Simulation summary

- Co (cobalt) in Fm3̄m, atomic H_ads on the (111) face, (332) stepped surface, unreconstructed, close-packed B-type step with triangular microfacet, terrace width 11.3 Å, H in the step hcp site, 7.3 Å of step per H, coordination 2 terrace Co + 1 step-edge Co: r2SCAN+rVV10 on rescaled PBEsol geometries local magnetic moment on H 0.0 Bohr magnetons